DFT results

Q: What does PBEsol give for orthorhombic rubidium potassium aluminum fluoride RbKAlF5 [Pmmm, no. 47]?
A: The shear modulus (VRH average) is 15.70 GPa, the E_Hill is 39.72 GPa, the ν (Hill average) is 0.265, the polycrystalline longitudinal sound velocity is 4.043 km s⁻¹ and the speed of sound (shear waves, polycrystal) is 2.287 km s⁻¹.

Q: What does MACE-MPA-0 (machine-learned potential) give for cubic intermetallic Rh7Co [Fm-3m, no. 225] (remark: not the ground state)?
A: The shear modulus (VRH average) is 146.8 GPa, the E_Hill is 374.1 GPa, the single-crystal elastic constant C11 is 416.5 GPa, the single-crystal elastic constant C12 is 206.2 GPa, the single-crystal elastic constant C44 is 183.5 GPa and the ν (Hill average) is 0.274.

Task: estimate the PET-OMAD-S (machine-learned potential) result for chalcopyrite CuBTe2.
Answer: shear modulus (VRH average) 40.88 GPa, E_Hill 104.4 GPa, single-crystal elastic constant C11 119.5 GPa, single-crystal elastic constant C12 58.63 GPa, single-crystal elastic constant C13 60.59 GPa and single-crystal elastic constant C33 105.0 GPa

Task: estimate the PET-OMat-S (machine-learned potential) result for orthorhombic intermetallic La3Zn2Ga [Cmmm, no. 65].
Answer: shear modulus (VRH average) 21.30 GPa, E_Hill 55.29 GPa, ν (Hill average) 0.298, polycrystalline longitudinal sound velocity 3.401 km s⁻¹, speed of sound (shear waves, polycrystal) 1.825 km s⁻¹ and Θ_D (elastic) 203.0 K

Q: What does PBEsol give for ZrSi2C3 [Imm2]?
A: The shear modulus (VRH average) is 58.20 GPa, the E_Hill is 158.2 GPa, the ν (Hill average) is 0.359, the polycrystalline longitudinal sound velocity is 7.918 km s⁻¹ and the speed of sound (shear waves, polycrystal) is 3.715 km s⁻¹.

Task: estimate the PBEsol result for trigonal yttrium scandium indium nitride YSc4InN6 [P-3m1, no. 164].
Answer: shear modulus (VRH average) 133.6 GPa, E_Hill 327.3 GPa, single-crystal elastic constant C11 391.2 GPa, single-crystal elastic constant C12 106.8 GPa and single-crystal elastic constant C13 98.96 GPa

Q: What does PET-MAD-S 1.6 (machine-learned potential) give for tetragonal ordered Ba0.5Sr0.5Zn [P4/mmm, no. 123]?
A: The shear modulus (VRH average) is 17.30 GPa, the E_Hill is 42.62 GPa, the single-crystal elastic constant C11 is 44.55 GPa, the single-crystal elastic constant C12 is 14.54 GPa, the single-crystal elastic constant C13 is 18.96 GPa and the single-crystal elastic constant C33 is 44.75 GPa.

Q: What does SevenNet-l3i5 (machine-learned potential) give for Li2BaSiO4 [I-42m]?
A: The shear modulus (VRH average) is 34.30 GPa, the E_Hill is 89.80 GPa, the single-crystal elastic constant C11 is 125.9 GPa, the single-crystal elastic constant C12 is 70.03 GPa, the single-crystal elastic constant C13 is 50.90 GPa and the single-crystal elastic constant C33 is 113.9 GPa.

Task: estimate the PET-OMAD-S (machine-learned potential) result for rhombohedral hafnium zirconium vanadium nitride HfZrVN2 [R3m, no. 160].
Answer: shear modulus (VRH average) 102.1 GPa, E_Hill 264.1 GPa, single-crystal elastic constant C11 372.3 GPa, single-crystal elastic constant C12 114.4 GPa, single-crystal elastic constant C13 143.0 GPa and single-crystal elastic constant C33 369.0 GPa

Q: What does PBEsol give for orthorhombic cesium potassium silver antimonide CsKAgSb [Ama2, no. 40]?
A: The shear modulus (VRH average) is 6.45 GPa, the E_Hill is 17.18 GPa, the highest phonon frequency at q = 0 for the cell used in the calculation is 194.0 cm-1, the energy relative to the composition-weighted average of K2AgSb and Cs2AgSb in their Cmcm forms is 18.54 meV per atom, the ν (Hill average) is 0.332 and the polycrystalline longitudinal sound velocity is 2.386 km s⁻¹.

Task: estimate the SevenNet-0 (machine-learned potential) result for trigonal In2Al4P5As [P3m1, no. 156].
Answer: shear modulus (VRH average) 30.46 GPa, E_Hill 80.00 GPa, single-crystal elastic constant C11 117.9 GPa, single-crystal elastic constant C12 50.88 GPa, single-crystal elastic constant C13 45.48 GPa and single-crystal elastic constant C33 122.0 GPa

Q: What does PET-MAD-S 1.6 (machine-learned potential) give for orthorhombic Ta2ZrAsP2 [Amm2, no. 38]?
A: The shear modulus (VRH average) is 107.1 GPa, the E_Hill is 261.6 GPa, the ν (Hill average) is 0.221, the polycrystalline longitudinal sound velocity is 5.610 km s⁻¹, the speed of sound (shear waves, polycrystal) is 3.357 km s⁻¹ and the Θ_D (elastic) is 428.6 K.

Task: estimate the PBEsol result for orthorhombic ordered Al0.5In1.5SbBi [Fmm2, no. 42].
Answer: shear modulus (VRH average) 18.23 GPa, E_Hill 47.65 GPa, highest phonon frequency at q = 0 for the cell used in the calculation 280.2 cm-1, energy relative to the composition-weighted average of In2SbBi and Al2SbBi in their P-4m2 forms 2.572 meV per atom, ν (Hill average) 0.307 and polycrystalline longitudinal sound velocity 3.254 km s⁻¹

Q: What does SevenNet-0 (machine-learned potential) give for tetragonal intermetallic Ir3Cu [P4/mmm, no. 123]?
A: The shear modulus (VRH average) is 54.66 GPa, the E_Hill is 154.1 GPa, the single-crystal elastic constant C11 is 447.0 GPa, the single-crystal elastic constant C12 is 249.0 GPa, the single-crystal elastic constant C13 is 242.1 GPa and the single-crystal elastic constant C33 is 287.2 GPa.

Task: estimate the PBEsol result for Na2Cu2SeTe [P-6m2].
Answer: shear modulus (VRH average) 20.28 GPa, E_Hill 51.84 GPa, single-crystal elastic constant C11 118.6 GPa, single-crystal elastic constant C12 57.64 GPa, single-crystal elastic constant C13 15.16 GPa and single-crystal elastic constant C33 31.47 GPa

Q: What does SevenNet-l3i5 (machine-learned potential) give for hexagonal rubidium silver telluride RbAgTe [P63/mmc, no. 194]?
A: The shear modulus (VRH average) is 11.71 GPa, the E_Hill is 29.79 GPa, the single-crystal elastic constant C11 is 55.50 GPa, the single-crystal elastic constant C12 is 24.33 GPa, the single-crystal elastic constant C13 is 9.52 GPa and the single-crystal elastic constant C33 is 23.36 GPa.